Simulation summary

Mg3/Ag(111), most stable configuration found, no reaction with the surface
functional: PBEsol
remark: the same calculation in r2SCAN+rVV10 missed its lab check
Eb/n relative to isolated adatoms (positive = attractive): 0.05 eV
dissociation energy for loss of one atom as an isolated adatom: 0.21 eV
energy per metal atom referenced to the bulk phase of the metal: 0.04 eV
energy released per atom on forming the adsorbed cluster from free gas-phase atoms (positive if exothermic): 1.67 eV

Sb_4 on hydroxylated m-HfO₂(1̄11) (2.3 terminal and 2.3 bridging OH groups per nm²), most stable configuration found, no reaction with the surface
functional: PBEsol
remark: the same calculation in r2SCAN+rVV10 missed its lab check
Eb/n relative to isolated adatoms (positive = attractive): 1.82 eV
dissociation energy for loss of one atom as an isolated adatom: 2.82 eV
energy released per atom on forming the adsorbed cluster from free gas-phase atoms (positive if exothermic): 2.72 eV
fragmentation energy into adsorbed clusters of 2 and 2 atoms: 2.24 eV

a 6-atom Re cluster on monolayer 1T-HfS2, lowest form found, unreacted with the surface
functional: r2SCAN+rVV10
remark: this method missed its lab check; a much lower form may have been missed; rests on an intact structure that is metastable against reacting with the surface; the program warned about an electronic state; the flat form isn't level
Eb/n relative to isolated adatoms (positive = attractive): 1.15 eV
energy per metal atom referenced to the bulk phase of the metal: 2.96 eV
energy released per atom on forming the adsorbed cluster from free gas-phase atoms (positive if exothermic): 5.00 eV
fragmentation energy into adsorbed clusters of 4 and 2 atoms: 4.31 eV

a 5-atom Zn cluster on bare θ-TaN(0001), ending in Ta, lowest form found, unreacted with the surface
functional: PBEsol
remark: the same calculation in r2SCAN+rVV10 missed its lab check; a larger cell may hold a lower, longer shape
Eb/n relative to isolated adatoms (positive = attractive): 0.05 eV
dissociation energy for loss of one atom as an isolated adatom: 0.23 eV
energy per metal atom referenced to the bulk phase of the metal: -0.53 eV
energy released per atom on forming the adsorbed cluster from free gas-phase atoms (positive if exothermic): 2.12 eV
fragmentation energy into adsorbed clusters of 3 and 2 atoms: 0.30 eV

Mn_5/F-TiN(111) (full F layer on the next N sites), most stable configuration found, no reaction with the surface
functional: PBEsol
remark: the same calculation in r2SCAN+rVV10 missed its lab check; a larger cell may hold a lower, longer shape; rests on an intact structure that is metastable against reacting with the surface; an idealized termination
Eb/n relative to isolated adatoms (positive = attractive): 1.70 eV
dissociation energy for loss of one atom as an isolated adatom: 2.69 eV
energy released per atom on forming the adsorbed cluster from free gas-phase atoms (positive if exothermic): 1.81 eV
fragmentation energy into adsorbed clusters of 3 and 2 atoms: 3.88 eV

a 4-atom Sn cluster on bare GaAs(110), lowest form found, unreacted with the surface
functional: PBEsol
remark: the same calculation in r2SCAN+rVV10 missed its lab check; the flat form isn't level
Eb/n relative to isolated adatoms (positive = attractive): 0.33 eV
dissociation energy for loss of one atom as an isolated adatom: 0.62 eV
fragmentation energy into adsorbed clusters of 2 and 2 atoms: 0.68 eV

a 3-atom Sb cluster on Cu(100), lowest form found, unreacted with the surface
functional: PBEsol
remark: the same calculation in r2SCAN+rVV10 missed its lab check
Eb/n relative to isolated adatoms (positive = attractive): 0.04 eV
dissociation energy for loss of one atom as an isolated adatom: -0.05 eV
energy released per atom on forming the adsorbed cluster from free gas-phase atoms (positive if exothermic): 4.06 eV

Al cluster of 2 atoms on β-Si₃N₄(101̄0) carrying 4.5 NH₂/nm² and 4.5 NH/nm², most stable configuration found, no reaction with the surface
functional: HSE06+D3(BJ)//r2SCAN+rVV10
remark: the same calculation in r2SCAN+rVV10 missed its lab check; may include a change of the surface itself
Eb/n relative to isolated adatoms (positive = attractive): 0.52 eV
dissociation energy for loss of one atom as an isolated adatom: 1.04 eV

cluster of 6 Fe atoms on α-cristobalite SiO₂(101) terminated by 2.4 OSi(CH3)3 and 2.4 OH groups per square nanometer, most stable configuration found, no reaction with the surface
functional: PBEsol
remark: the same calculation in r2SCAN+rVV10 missed its lab check; may include a change of the surface itself; an atom lies within the surface; includes the cost of raising sunken adatoms to the surface; rests on an intact structure that is metastable against reacting with the surface
Eb/n relative to isolated adatoms (positive = attractive): 2.54 eV
dissociation energy for loss of one atom as an isolated adatom: 3.03 eV

5-atom Zn cluster on the clean buckled-dimer Si(100)-p(2×2) surface, most stable configuration found, no reaction with the surface
functional: rev-vdW-DF2
remark: the same calculation in r2SCAN+rVV10 missed its lab check
Eb/n relative to isolated adatoms (positive = attractive): 0.12 eV
dissociation energy for loss of one atom as an isolated adatom: 0.42 eV
energy per metal atom referenced to the bulk phase of the metal: -0.09 eV
energy released per atom on forming the adsorbed cluster from free gas-phase atoms (positive if exothermic): 1.19 eV
fragmentation energy into adsorbed clusters of 3 and 2 atoms: 0.55 eV

3-atom zinc nucleus on the surface of monolayer WS₂, most stable configuration found, no reaction with the surface
functional: PBEsol
remark: the same calculation in r2SCAN+rVV10 missed its lab check
Eb/n relative to isolated adatoms (positive = attractive): 0.29 eV
dissociation energy for loss of one atom as an isolated adatom: 0.61 eV
energy per metal atom referenced to the bulk phase of the metal: 1.18 eV
energy released per atom on forming the adsorbed cluster from free gas-phase atoms (positive if exothermic): 0.40 eV

a 4-atom Sb cluster on bare NiAl(110), lowest form found, unreacted with the surface
functional: r2SCAN+rVV10
remark: this method missed its lab check
Eb/n relative to isolated adatoms (positive = attractive): 0.12 eV
dissociation energy for loss of one atom as an isolated adatom: 0.25 eV
energy released per atom on forming the adsorbed cluster from free gas-phase atoms (positive if exothermic): 3.84 eV
fragmentation energy into adsorbed clusters of 2 and 2 atoms: 0.33 eV